According to PBEsol, diffusion of the pair of substitutional As and a vacancy on Si sites along the (103)[010] symmetric tilt grain boundary in C11b WSi2 (remark: not checked against measurements) has an E_seg relative to the same defect in bulk WSi2 (negative = bound) of -1.11 eV.